compound  case  theory  remark  result
a free neutral Ti atom  lowest spin-unrestricted state found  scalar-relativistic ωB97M-V  -  net number of unpaired spins 2
the gas-phase dissociative ionization e⁻ + WH2Cl → WHCl + H⁺ + 2 e⁻  -  r2SCAN-D4//ωB97X-D3(BJ)  not checked against measurements  minimum energy thermochemically required for the reaction at 0 K 16.56 eV
the aqueous cleavage of the Ga-Sb bond of Ga(OH)2(H2O)-SbH2 (a cluster model of GaSb) by water  3 further explicit waters, in pure water, hydrolysis  LC-ωPBE-D3(BJ)/SMD//B3LYP-D4  this method missed its lab check; the change with temperature is unreliable; the metal has fewer neighbors than in many solids, so may react far more easily than its film; the metal may hold too few waters; ωB97M-V's barriers on metals are below measured ones  log10 k (Eyring, per bond, k in s⁻¹, 80 °C, pure water) -1.1; log10 k (Eyring, per bond, k in s⁻¹, 160 °C, pure water) -0.3
amorphous In-Ga oxide (In:Ga = 2:1)  O atom (bonded to 4 In at 2.08 to 2.42 Å), defect-free, quenched sample 1  LAK on r2SCAN geometries  such values missed their lab check; a learned potential made the glass  oxygen-17 quadrupolar coupling C_Q 2.80 MHz